freestanding (111)-oriented HfO2 thin film 6 cation layers thick, cut from the ferroelectric orthorhombic Pca2_1 phase, polar axis along c, 1×2 cell of 90 Å² with 2 Y on Hf sites in the middle layers, 1 O vacancy, and 2 each of OH⁻ added on the positive face and H⁺ on the negative face | r²SCAN+rVV10 (remark: not checked against measurements; sensitive to the arrangement of H; the k-mesh can miss a band edge) | ionization potential E_vac − E_VBM at the positively polarized surface 6.15 eV | IP (P⁻ surface) 6.21 eV | electron affinity (positive polarization face) 1.83 eV | EA (negative polar face) 1.89 eV | theoretical E_gap (counting any surface states) 4.32 eV
freestanding (010)-oriented ZrO2 thin film 6 cation layers thick, cut from the ferroelectric orthorhombic Pca2_1 phase, polarization along c, 2×1 supercell of 54 Å², unpassivated, 1 Al on Zr sites plus 1 H_i, dopants in the first subsurface cation layer | one-shot HSE06 on r²SCAN+rVV10 orbitals and geometries (remark: not checked against measurements; the k-mesh can miss a band edge) | ionization energy of the surface near the dopants 8.61 eV | ionization energy at the surface far from the dopants 8.78 eV | E_vac − E_CBM at the surface near the dopants 3.71 eV | electron affinity of the far surface 3.88 eV | theoretical E_gap (counting any surface states) 4.89 eV
free-standing (100) slab of monoclinic (P21/c) HfO2 with 6 cation layers, both surfaces substituted, each with 1 × (3 O → 2 N) per 27 Å² | HSE06 on r²SCAN+rVV10 geometries (remark: not checked against measurements; the k-mesh can miss a band edge) | ionisation potential averaged over the two faces 6.10 eV | EA (average of both surfaces) 2.49 eV
freestanding (011)-oriented Hf0.5Zr0.5O2 thin film 8 cation layers thick, cut from the ferroelectric orthorhombic Pca2_1 phase, polar axis along c, alternating Hf/Zr layers, 3 OH⁻ added to the positive face and 3 H⁺ to the negative face per 1×2 cell (75 Å²) | r²SCAN+rVV10 (remark: not checked against measurements; it may have no barrier to the lower form; sensitive to the arrangement of H; only metastable; the k-mesh can miss a band edge) | ionization potential E_vac − E_VBM at the positively polarized surface 6.28 eV | IP (P⁻ surface) 6.46 eV | electron affinity (positive polarization face) 2.33 eV | EA (negative polar face) 2.51 eV | theoretical E_gap (counting any surface states) 3.95 eV
wurtzite AlN (0001) slab model (space group P63mc, 2 cation layers, no substrate), (2×2) surface cell of 33 Å², F⁻ added to the positive face and H⁺ to the negative face, 3 of each | r²SCAN+rVV10 (remark: not checked against measurements; sensitive to the arrangement of H; the k-mesh can miss a band edge) | ionization potential E_vac − E_VBM at the positively polarized surface 7.06 eV | electron affinity (positive polarization face) 3.75 eV | EA (negative polar face) 0.67 eV
free-standing (001) slab of monoclinic (P21/c) HfO2 with 6 cation layers, Mg-doped on Hf sites in a 2×1 cell, 1 Mg and 1 O vacancy per 53 Å² cell, bare, dopants in the outermost cation layer | r²SCAN+rVV10 (remark: not checked against measurements; the k-mesh can miss a band edge) | ionization energy of the surface near the dopants 6.86 eV | ionization energy at the surface far from the dopants 7.40 eV | E_vac − E_CBM at the surface near the dopants 2.67 eV | electron affinity of the far surface 3.22 eV | theoretical E_gap (counting any surface states) 4.18 eV
free-standing (001) slab of monoclinic (P21/c) HfO2 with 6 cation layers, Nd-doped on Hf sites in a 2×1 cell, 2 Nd and 1 O vacancy per 53 Å² cell, bare, dopants in the outermost cation layer | r²SCAN+rVV10 (remark: not checked against measurements; includes a lasting rearrangement of the host; the k-mesh can miss a band edge; 4f levels left out) | ionization energy of the surface near the dopants 5.83 eV | ionization energy at the surface far from the dopants 7.39 eV | E_vac − E_CBM at the surface near the dopants 1.87 eV | electron affinity of the far surface 3.42 eV | theoretical E_gap (counting any surface states) 3.97 eV
freestanding (010)-oriented Hf0.5Zr0.5O2 thin film 6 cation layers thick, cut from the ferroelectric orthorhombic Pca2_1 phase, polar axis c, Hf and Zr in alternate planes, 2×1 cell, bare, doped with 2 Y for Hf and 1 O vacancy per 53 Å² cell, dopants in the second cation layer | r²SCAN+rVV10 (remark: not checked against measurements; includes a move of the O vacancy to the surface; the k-mesh can miss a band edge) | ionization energy of the surface near the dopants 7.22 eV | ionization energy at the surface far from the dopants 8.11 eV | E_vac − E_CBM at the surface near the dopants 3.11 eV | electron affinity of the far surface 4.01 eV | theoretical E_gap (counting any surface states) 4.11 eV
freestanding (111)-oriented ZrO2 thin film 6 cation layers thick, cut from the ferroelectric orthorhombic Pca2_1 phase, polar axis c, 1 OH⁻ on the positive face and 1 H⁺ on the negative face, with 2 Gd for Zr and 1 O vacancy per 46 Å² cell, dopants in the middle layers | r²SCAN+rVV10 (remark: not checked against measurements; the doped film is only metastable; sensitive to the arrangement of H; the k-mesh can miss a band edge; 4f levels left out) | ionization potential E_vac − E_VBM at the positively polarized surface 6.53 eV | IP (P⁻ surface) 5.54 eV | electron affinity (positive polarization face) 2.83 eV | EA (negative polar face) 1.83 eV | theoretical E_gap (counting any surface states) 3.70 eV
a free-standing (210) film of 4 cation layers cut from brookite (Pbca) TiO2, indexed on a 9.2 × 5.4 × 5.1 Å cell, with 7 H2O taken up on each face per 73 Å² cell | r²SCAN+rVV10 (remark: not checked against measurements; some molecules are loosely bound and turn easily; sensitive to the arrangement of H; the k-mesh can miss a band edge) | ionisation potential averaged over the two faces 6.80 eV | EA (average of both surfaces) 4.00 eV | theoretical E_gap (counting any surface states) 2.79 eV
free-standing GeO2(110) (α-PbO2-type parent phase, Pbcn, No. 60, thickness of 4 cation layers), top and bottom surfaces each with 3 H2O added per 33 Å², Miller indices of the 4.3 × 5.3 × 4.8 Å cell | one-shot HSE06 on r²SCAN+rVV10 orbitals and geometries (remark: not checked against measurements; some molecules are loosely bound and turn easily; sensitive to the arrangement of H; the k-mesh can miss a band edge) | ionisation potential averaged over the two faces 8.87 eV | EA (average of both surfaces) 4.33 eV | theoretical E_gap (counting any surface states) 4.55 eV
free-standing (001) slab of monoclinic (P21/c) Hf0.5Zr0.5O2 with 6 cation layers, Hf/Zr alternating planes, 2×1 cell, bare surfaces, 1 Zn_Hf and 1 V_O per 53 Å² cell, dopants in the subsurface cation layer of the face whose vacuum level was lower before doping | one-shot HSE06 on r²SCAN+rVV10 orbitals and geometries (remark: not checked against measurements; the k-mesh can miss a band edge) | IE on the side of the slab with the higher vacuum level before doping 8.88 eV | IP (face with the lower vacuum level prior to doping) 8.91 eV | EA of the face with the higher vacuum level before doping 3.24 eV | χ at the face whose vacuum level was lower before doping 3.27 eV | theoretical E_gap (counting any surface states) 5.64 eV
free-standing fluorite (Fm-3m) CeO2(100) slab with 6 cation layers, both in-plane lattice parameters strained by -2%, bare faces | HSE06 on r²SCAN+rVV10 geometries (remark: not checked against measurements; the k-mesh can miss a band edge) | ionisation potential averaged over the two faces 8.04 eV | EA (average of both surfaces) 4.74 eV | theoretical E_gap (counting any surface states) 3.30 eV
wurtzite ZnO (10-10) slab model (space group P63mc, 6 cation layers, no substrate), unpassivated slab, 2×1 in-plane supercell, 1 Ca in place of Zn per 34 Å², dopants in the second cation plane | r²SCAN+rVV10 (remark: not checked against measurements; the k-mesh can miss a band edge) | ionization energy of the surface near the dopants 6.06 eV | ionization energy at the surface far from the dopants 5.86 eV | E_vac − E_CBM at the surface near the dopants 4.96 eV | electron affinity of the far surface 4.75 eV | theoretical E_gap (counting any surface states) 1.10 eV
wurtzite ZnO (0001) slab model (space group P63mc, 7 cation layers, no substrate), 2×2 cell, with 2 × (OH⁻ added on the positive face and H⁺ added on the negative face), doped with 1 Ga for Zn and 1 N for O per 36 Å² cell, dopants in the outermost cation layer at the polarization's positive face | one-shot HSE06 on r²SCAN+rVV10 orbitals and geometries (remark: not checked against measurements; sensitive to the arrangement of H; the k-mesh can miss a band edge) | ionization potential E_vac − E_VBM at the positively polarized surface 6.00 eV | IP (P⁻ surface) 5.34 eV | electron affinity (positive polarization face) 3.79 eV | EA (negative polar face) 3.14 eV | theoretical E_gap (counting any surface states) 2.21 eV
freestanding (110)-oriented rutile GeO2 (P42/mnm) film 6 cation layers thick, Al-doped on Ge sites in a 2×1 cell, 2 Al and 1 O vacancy per 36 Å² cell, bare, dopants in the outermost cation layer | r²SCAN+rVV10 (remark: not checked against measurements; the k-mesh can miss a band edge) | ionization energy of the surface near the dopants 6.77 eV | ionization energy at the surface far from the dopants 7.50 eV | E_vac − E_CBM at the surface near the dopants 5.26 eV | electron affinity of the far surface 5.99 eV | theoretical E_gap (counting any surface states) 1.51 eV
free-standing (100) ZnO slab (bct, P42/mnm) comprising 6 cation layers, 5.5 × 5.5 × 3.3 Å cell setting, 2×1 lateral supercell, uptake of 2 H2O per 36 Å² of each surface | r²SCAN+rVV10 (remark: not checked against measurements; sensitive to the arrangement of H; the k-mesh can miss a band edge) | ionisation potential averaged over the two faces 5.71 eV | EA (average of both surfaces) 4.24 eV | theoretical E_gap (counting any surface states) 1.48 eV
a free-standing (101) film of 6 cation layers cut from anatase (I41/amd) TiO2, 2×1 cell, bare, doped with 2 Sc for Ti and 1 O vacancy per 39 Å² cell, dopants in the middle layers | r²SCAN+rVV10 (remark: not checked against measurements; the k-mesh can miss a band edge) | ionisation potential referenced to the higher of the two faces' vacuum levels 7.77 eV | ionization energy of the surface with the lower vacuum level 7.50 eV | electron affinity (E_vac − EC), higher-E_vac face 4.99 eV | electron affinity of the surface with the lower vacuum level 4.72 eV | theoretical E_gap (counting any surface states) 2.78 eV
a free-standing (010) film of 6 cation layers cut from polar orthorhombic (Pca21) HfO2, polar axis c, 2×1 cell, bare, doped with 2 Al for Hf and 1 O vacancy per 53 Å² cell, dopants in the outermost cation layer at the face with the higher vacuum level before doping | r²SCAN+rVV10 (remark: not checked against measurements; the k-mesh can miss a band edge) | IE on the side of the slab with the higher vacuum level before doping 7.81 eV | IP (face with the lower vacuum level prior to doping) 8.05 eV | EA of the face with the higher vacuum level before doping 3.48 eV | χ at the face whose vacuum level was lower before doping 3.71 eV | theoretical E_gap (counting any surface states) 4.34 eV
unsupported (01-11) film of hexagonal (P-3m1) La2O3, 6 cation layers thick, 2×1, peroxide-type O adatoms, 2 per face per 55 Å² cell, cell for indices 3.9 × 3.9 × 6.1 Å | one-shot HSE06 on r²SCAN+rVV10 orbitals and geometries (remark: this method missed its lab check; the k-mesh can miss a band edge) | ionization energy from the bulk VBM averaged over both surfaces 6.91 eV
freestanding (101)-oriented ZrO2 thin film 8 cation layers thick, cut from the ferroelectric orthorhombic Pca2_1 phase, polar along c, each face carrying 3 NH3 per 37 Å² surface cell | one-shot HSE06 on r²SCAN+rVV10 orbitals and geometries (remark: this method missed its lab check; it may have no barrier to the lower form; sensitive to the arrangement of H; only metastable; the k-mesh can miss a band edge) | bulk-referenced IP on the negative side of the polarization 6.13 eV
freestanding (0001)-oriented α-Al2O3 (corundum structure, R-3c) film 7 cation layers thick, indexed on a 4.8 × 4.8 × 13.0 Å cell, 2×2 cell, bare, doped with 2 N for O and 1 O vacancy per 78 Å² cell, dopants in the middle layers | r²SCAN+rVV10 (remark: not checked against measurements; the k-mesh can miss a band edge) | ionisation potential averaged over the two faces 5.22 eV | EA (average of both surfaces) 2.17 eV | theoretical E_gap (counting any surface states) 3.06 eV
unsupported 6-cation-layer Hf0.5Zr0.5O2 (001) slab cleaved from the antipolar Pbca phase, indexed on a 10.0 × 5.2 × 5.1 Å cell, Hf and Zr in alternate planes, bare, doped with 1 Si for Hf per 53 Å² cell, dopants in the second cation layer | one-shot HSE06 on r²SCAN+rVV10 orbitals and geometries (remark: not checked against measurements; the k-mesh can miss a band edge) | ionization energy of the surface near the dopants 8.55 eV | ionization energy at the surface far from the dopants 7.55 eV | E_vac − E_CBM at the surface near the dopants 3.70 eV | electron affinity of the far surface 2.71 eV | theoretical E_gap (counting any surface states) 4.84 eV
freestanding (100)-oriented Hf0.5Zr0.5O2 thin film 6 cation layers thick, cut from the ferroelectric orthorhombic Pca2_1 phase, P along c, Hf and Zr in alternate planes, 1×2 periodicity, bare slab, doping 2 In_Hf and 1 V_O per 51 Å², dopant sites in the second cation plane from the face with the lower vacuum level before doping | one-shot HSE06 on r²SCAN+rVV10 orbitals and geometries (remark: not checked against measurements; the k-mesh can miss a band edge) | IE on the side of the slab with the higher vacuum level before doping 8.36 eV | IP (face with the lower vacuum level prior to doping) 8.36 eV | EA of the face with the higher vacuum level before doping 3.67 eV | χ at the face whose vacuum level was lower before doping 3.67 eV | theoretical E_gap (counting any surface states) 4.68 eV
self-supporting (101)-cut sheet of tetragonal anatase (I41/amd) TiO2 made up of 6 layers of cations, 2x1 cell, bare film, Ge-doped at 1 Ti sites, cell area 39 Å², dopants at the surface cation sites | one-shot HSE06 on r²SCAN+rVV10 orbitals and geometries (remark: not checked against measurements; the k-mesh can miss a band edge) | ionization energy of the surface near the dopants 8.50 eV | ionization energy at the surface far from the dopants 8.40 eV
freestanding (010)-oriented ZrO2 thin film 6 cation layers thick, cut from the ferroelectric orthorhombic Pca2_1 phase, polar axis c, 2×1 cell, bare, 1 Ti for Zr per 54 Å² cell, dopants in the outermost cation layer | one-shot HSE06 on r²SCAN+rVV10 orbitals and geometries (remark: not checked against measurements; the k-mesh can miss a band edge) | ionization energy of the surface near the dopants 8.63 eV | ionization energy at the surface far from the dopants 8.76 eV | E_vac − E_CBM at the surface near the dopants 3.36 eV | electron affinity of the far surface 3.49 eV | theoretical E_gap (counting any surface states) 5.27 eV
free-standing (-111) slab of monoclinic (P21/c) ZrO2 with 6 cation layers, 2 substitutional Dy (Zr site, second cation layer) and 1 V_O per 44 Å² supercell, clean slab | one-shot HSE06 on r²SCAN+rVV10 orbitals and geometries (remark: not checked against measurements; includes a move of the O vacancy to the surface; the k-mesh can miss a band edge; 4f levels left out) | ionization energy of the surface near the dopants 7.20 eV | ionization energy at the surface far from the dopants 7.59 eV | E_vac − E_CBM at the surface near the dopants 1.96 eV | electron affinity of the far surface 2.36 eV | theoretical E_gap (counting any surface states) 5.23 eV
free-standing (101) slab of tetragonal (P42/nmc) ZrO2 with 6 cation layers, indexed on a 3.6 × 3.6 × 5.2 Å cell, with 2 H2O taken up on each face, doped with 1 Ge for Zr per 45 Å² cell, dopants in the outermost cation layer | one-shot HSE06 on r²SCAN+rVV10 orbitals and geometries (remark: not checked against measurements; sensitive to the arrangement of H; the k-mesh can miss a band edge) | ionization energy of the surface near the dopants 7.98 eV | ionization energy at the surface far from the dopants 7.64 eV | E_vac − E_CBM at the surface near the dopants 2.11 eV | electron affinity of the far surface 1.77 eV | theoretical E_gap (counting any surface states) 5.87 eV
free-standing (-111) slab of monoclinic (P21/c) Hf0.5Zr0.5O2 with 6 cation layers, Hf and Zr in alternate planes, with 2 H2O taken up on each face, doped with 1 Sr for Hf and 1 O vacancy per 44 Å² cell, dopants in the second cation layer at the face with the higher vacuum level before doping | one-shot HSE06 on r²SCAN+rVV10 orbitals and geometries (remark: not checked against measurements; sensitive to the arrangement of H; the k-mesh can miss a band edge) | IE on the side of the slab with the higher vacuum level before doping 6.73 eV | IP (face with the lower vacuum level prior to doping) 7.33 eV | EA of the face with the higher vacuum level before doping 1.61 eV | χ at the face whose vacuum level was lower before doping 2.21 eV | theoretical E_gap (counting any surface states) 5.12 eV
free-standing (111) slab of monoclinic (P21/c) HfO2 with 6 cation layers, no adsorbates, 1 Si_Hf per 49 Å² supercell, dopants in the outermost cation plane | one-shot HSE06 on r²SCAN+rVV10 orbitals and geometries (remark: not checked against measurements; the k-mesh can miss a band edge) | ionization energy of the surface near the dopants 8.06 eV | ionization energy at the surface far from the dopants 7.74 eV | E_vac − E_CBM at the surface near the dopants 2.52 eV | electron affinity of the far surface 2.19 eV | theoretical E_gap (counting any surface states) 5.54 eV
free-standing (001) slab of monoclinic (P21/c) ZrO2 with 6 cation layers, 2×1, no adsorbates, 1 Ta_Zr + 1 N_O / 54 Å², dopants in the outermost cation layer | one-shot HSE06 on r²SCAN+rVV10 orbitals and geometries (remark: not checked against measurements; the k-mesh can miss a band edge) | ionization energy of the surface near the dopants 8.13 eV | ionization energy at the surface far from the dopants 8.39 eV | E_vac − E_CBM at the surface near the dopants 3.17 eV | electron affinity of the far surface 3.43 eV | theoretical E_gap (counting any surface states) 4.96 eV
freestanding (101)-oriented rutile SnO2 (P42/mnm) film 2 cation layers thick, nothing adsorbed on either face | one-shot HSE06 on r²SCAN+rVV10 orbitals and geometries (remark: this method missed its lab check; the k-mesh can miss a band edge) | ionization energy from the bulk VBM averaged over both surfaces 8.78 eV